First-principles data

At the r2SCAN on r2SCAN+rVV10 geometries level, a surface Rh atom (bonded to 9 Rh, and to Cl of the adsorbate; level with the adsorbate-free surface's top heavy atom; one of 3 alike) beside reacted SiMe3Cl (split into C2H6Si (on Rh), CH3 (on Rh) and Cl (on Rh)) on uncovered (111) face of rhodium (surface concentration Γ = 1.01 nm⁻²) (remark: other products may be lower) shows a ground-state QTAIM charge of Rh of 0.06 e and a net Bader charge of the core-ionized rhodium atom, core-hole charge included of -0.06 e.